Computed values

| compound | space group | case | functional | result |
|---|---|---|---|---|
| GaH₂O₄V | C2/m, no. 12 | temperature: 300 | r2SCAN+rVV10 | 4ph scattering rate Γ_4ph normalised by the total rate for heat-carrying modes at 300 K (BTE with r2SCAN force constants) 4.9 %; Λ at κ_cum/κL = 0.5 (r2SCAN phonon BTE, 300 K) 99.6 nm |
| B₂LuO₆V | R3̄, no. 148 | temperature: 300 | r²SCAN | 4ph scattering rate Γ_4ph normalised by the total rate for heat-carrying modes at 300 K (BTE with r2SCAN force constants) 3.8 %; Λ at κ_cum/κL = 0.5 (r2SCAN phonon BTE, 300 K) 67.8 nm |
| GdRu2Sb | Fm-3m | temperature: 300 | r²SCAN | 4ph scattering rate Γ_4ph normalised by the total rate for heat-carrying modes at 300 K (BTE with r2SCAN force constants) 10.6 %; Λ at κ_cum/κL = 0.5 (r2SCAN phonon BTE, 300 K) 19.9 nm; lattice thermal conductivity enhancement on isotopic purification at 300 K (r2SCAN) 8.3 % |
| ScSe₂Te₂Y | P2₁/c, no. 14 | temperature: 300 | r²SCAN | 4ph scattering rate Γ_4ph normalised by the total rate for heat-carrying modes at 300 K (BTE with r2SCAN force constants) 12.7 %; Λ at κ_cum/κL = 0.5 (r2SCAN phonon BTE, 300 K) 2.3 nm |
| Mn₃RbTe₄Tl | Pbam, no. 55 | temperature: 300 | r2SCAN+rVV10 | 4ph scattering rate Γ_4ph normalised by the total rate for heat-carrying modes at 300 K (BTE with r2SCAN force constants) 24.6 %; Λ at κ_cum/κL = 0.5 (r2SCAN phonon BTE, 300 K) 2.1 nm |
| MnS₂Zn | P4̄m2, no. 115 | temperature: 300 | r²SCAN | 4ph scattering rate Γ_4ph normalised by the total rate for heat-carrying modes at 300 K (BTE with r2SCAN force constants) 24.0 %; Λ at κ_cum/κL = 0.5 (r2SCAN phonon BTE, 300 K) 255.1 nm |
| Mo2CF2 | P-3m1 | temperature: 300 | r2SCAN+D4 | 4ph scattering rate Γ_4ph normalised by the total rate for heat-carrying modes at 300 K (BTE with r2SCAN force constants) 5.2 %; Λ at κ_cum/κL = 0.5 (r2SCAN phonon BTE, 300 K) 29.0 nm |
| CdIrO₆Sn | P312, no. 149 | temperature: 300 | r²SCAN | 4ph scattering rate Γ_4ph normalised by the total rate for heat-carrying modes at 300 K (BTE with r2SCAN force constants) 8.4 %; Λ at κ_cum/κL = 0.5 (r2SCAN phonon BTE, 300 K) 43.9 nm; lattice thermal conductivity enhancement on isotopic purification at 300 K (r2SCAN) 1.2 % |
| Br₁₂Cl₃₆Cs₁₅RbSn₈ | Pmm2, no. 25 | temperature: 300 | r²SCAN | 4ph scattering rate Γ_4ph normalised by the total rate for heat-carrying modes at 300 K (BTE with r2SCAN force constants) 21.3 %; Λ at κ_cum/κL = 0.5 (r2SCAN phonon BTE, 300 K) 7.7 nm |
| FeAl2N3 | I-4m2 | temperature: 300 | r²SCAN | 4ph scattering rate Γ_4ph normalised by the total rate for heat-carrying modes at 300 K (BTE with r2SCAN force constants) 2.7 %; Λ at κ_cum/κL = 0.5 (r2SCAN phonon BTE, 300 K) 251.1 nm |
| N₈Si₅Sr₂ | Cc, no. 9 | temperature: 300 | r²SCAN | 4ph scattering rate Γ_4ph normalised by the total rate for heat-carrying modes at 300 K (BTE with r2SCAN force constants) 3.5 %; Λ at κ_cum/κL = 0.5 (r2SCAN phonon BTE, 300 K) 173.1 nm |
| CeSe₆Ta₃ | P6₃22, no. 182 | temperature: 300 | r²SCAN | 4ph scattering rate Γ_4ph normalised by the total rate for heat-carrying modes at 300 K (BTE with r2SCAN force constants) 2.7 %; Λ at κ_cum/κL = 0.5 (r2SCAN phonon BTE, 300 K) 62.6 nm |